First-principles data

r²SCAN, for the best-conducting or the mean polarisation gives Mg₃Cd in I4/mmm, no. 139 an energy of the lowest plasmon for the best-conducting or the mean polarisation of 10.49 eV.
In the lab, PtO2 (phase not stated) shows a density of 10200 kg/m³ (298 K). DFT-r2SCAN predicts that PtO₂ in C2/m, no. 12 has a density of 9.64 g/cm³, an energy above competing phases of 42 meV/atom and a cohesive energy of 4.37 eV/atom.